Compound & Space group & System & Functional & Remark & Result \\
\hline
AlN & P63mc & ordered alloy with Y on 1 of 8 Al sites, wurtzite structure, neutral Al7YN8 cell of symmetry P3m1, in shear on (10-10) along [-12-10], other stresses relaxed & RPBE & not checked against measurements; earlier instabilities weren't tested & ideal shear strength (first maximum of the true stress) 12.4 GPa; critical engineering shear strain at the stress peak 24.5 %; Δτ_ideal/τ_ideal(pure host) -31.2 % \\
Si & Fd-3m & ordered alloy with Te on 1 of 16 Si sites, neutral Si15Te cell of symmetry F-43m, in shear on (111) along [11-2], other stresses relaxed & GGA-PBEsol & not checked against measurements; another distortion may set in much earlier; the structure may change to another form before the highest stress; the functionals may not fail in the same way; earlier instabilities weren't tested; the crystal gives way abruptly & ideal shear strength (first maximum of the true stress) 2.75 GPa; critical engineering shear strain at the stress peak 12.2 % \\
ZrO2 (zirconia) & P42/nmc & tetragonal structure, in shear on (011) along [100], other stresses relaxed & r²SCAN & this method missed its lab check & ideal shear strength (first maximum of the true stress) 1.45 GPa; τ_ideal/G 0.023 \\
SiC (silicon carbide) & P63mc & 4H, (10-10)[-12-10] shear, all other stress components relaxed & r²SCAN & this method missed its lab check & ideal shear strength (first maximum of the true stress) 38.9 GPa; τ_ideal/G 0.185 \\
MgO (magnesium oxide) & Fm-3m & sheared along [-1-12] on (111), cell otherwise free to relax & GGA-PBEsol & the same calculation in r2SCAN missed its lab check; in r2SCAN an instability sets in before the peak & ideal shear strength (first maximum of the true stress) 16.0 GPa \\
Al & Fm-3m & in shear on (110) along [1-10], other stresses relaxed & RPBE & the same calculation in r2SCAN missed its lab check; in r2SCAN an instability sets in before the peak & ideal shear strength (first maximum of the true stress) 5.00 GPa \\
ZnO & P63mc & wurtzite structure, in shear on (0001) along [1-100], other stresses relaxed & GGA-PBEsol & the same calculation in r2SCAN missed its lab check & ideal shear strength (first maximum of the true stress) 7.98 GPa \\
TaN (tantalum nitride) & P-6m2 & WC-type crystal, [-12-10] shear loading on (10-10), cell otherwise free to relax & GGA-PBEsol & the same calculation in r2SCAN missed its lab check & ideal shear strength (first maximum of the true stress) 43.0 GPa \\
C & Fd-3m & in shear on (110) along [001], other stresses relaxed & r²SCAN & this method missed its lab check & ideal shear strength (first maximum of the true stress) 89.3 GPa; τ_ideal/G 0.151 \\
Al2O3 & R-3c & corundum-type structure, in shear on (0001) along [-1100], other stresses relaxed & GGA-PBEsol & the same calculation in r2SCAN missed its lab check; in r2SCAN an instability sets in before the peak & ideal shear strength (first maximum of the true stress) 22.9 GPa \\
Ru & P63/mmc & under a constant hydrostatic pressure of 4 GPa, in shear on (0001) along [1-100], other stresses relaxed, stress and strain counted from the hydrostatic state & RPBE & not checked against measurements & ideal shear strength (first maximum of the true stress) 16.6 GPa; critical engineering shear strain at the stress peak 12.2 % \\
RuAl (ruthenium aluminide) & Pm-3m & sheared along [11-1] on (123), cell otherwise free to relax & r²SCAN & this method missed its lab check; run without spin, though a magnetic state lies lower at the highest stress; in r2SCAN an instability sets in before the peak & ideal shear strength (first maximum of the true stress) 20.9 GPa; τ_ideal/G 0.203 \\
Mo (molybdenum) & Im-3m & (112)[-1-11] shear with a fixed superimposed hydrostatic pressure of 4 GPa, other stresses relaxed to their hydrostatic values, stress and strain in excess of the hydrostatic preload & r²SCAN & not checked against measurements & ideal shear strength (first maximum of the true stress) 17.1 GPa; critical engineering shear strain at the stress peak 17.5 % \\
AlAs & F-43m & in shear on (111) along [1-10], other stresses relaxed & GGA-PBEsol & the same calculation in r2SCAN missed its lab check & ideal shear strength (first maximum of the true stress) 5.56 GPa \\
WSi2 (tungsten disilicide) & I4/mmm & C11b structure, (013)[100] shear, all other stress components relaxed & RPBE & the same calculation in r2SCAN missed its lab check & ideal shear strength (first maximum of the true stress) 26.1 GPa \\
NiSi (nickel monosilicide) & Pnma & MnP-type cell with c > a > b, [100] shear loading on (010), otherwise stress-free & GGA-PBEsol & the same calculation in r2SCAN missed its lab check; not well converged with the k-mesh, so an early peak may not be real & ideal shear strength (first maximum of the true stress) 15.1 GPa \\
Cu & Fm-3m & in shear on (001) along [110], other stresses relaxed & r²SCAN & this method missed its lab check; in r2SCAN an instability sets in before the peak & ideal shear strength (first maximum of the true stress) 10.3 GPa; τ_ideal/G 0.113 \\
Si3N4 & P63/m & β-Si3N4-type structure, in shear on (01-10) along [2-1-10], other stresses relaxed & r²SCAN & this method missed its lab check; the crystal gives way abruptly & ideal shear strength (first maximum of the true stress) 21.6 GPa \\
NbN & Fm-3m & in shear on (111) along [11-2], other stresses relaxed & r²SCAN & this method missed its lab check; in r2SCAN the structure is unstable, or nearly so, even before it's strained; earlier instabilities weren't tested & ideal shear strength (first maximum of the true stress) 10.7 GPa; τ_ideal/G 0.080 \\
HfO2 (hafnium oxide) & P21/c & baddeleyite structure, a < b < c, β = 100°, (011)[-100] shear, all other stress components relaxed & HSE06 on r2SCAN geometries & the same calculation in r2SCAN missed its lab check; the functionals may not fail in the same way & ideal shear strength τ_max (estimated at the strain where the r2SCAN stress peaks) 16.8 GPa \\
Ta (tantalum) & Im-3m & sheared along [-1-11] on (112), cell otherwise free to relax & r²SCAN & this method missed its lab check; in r2SCAN an instability sets in before the peak & ideal shear strength (first maximum of the true stress) 6.19 GPa; τ_ideal/G 0.109 \\
TiSi2 (titanium disilicide) & Fddd & C54 phase, b < a < c, (011)[01-1] shear, all other stress components relaxed & r²SCAN & this method missed its lab check; in r2SCAN an instability sets in before the peak & ideal shear strength (first maximum of the true stress) 22.6 GPa; τ_ideal/G 0.160 \\
GaN & P63mc & wurtzite structure, in shear on (11-22) along [11-2-3], other stresses relaxed & RPBE & the same calculation in r2SCAN missed its lab check & ideal shear strength (first maximum of the true stress) 20.1 GPa \\
Ti (titanium) & P63/mmc & sheared along [2-1-10] on (0001), cell otherwise free to relax & RPBE & the same calculation in r2SCAN missed its lab check; in r2SCAN the structure is unstable, or nearly so, even before it's strained; sensitive to the electronic smearing; earlier instabilities weren't tested & ideal shear strength (first maximum of the true stress) 5.40 GPa \\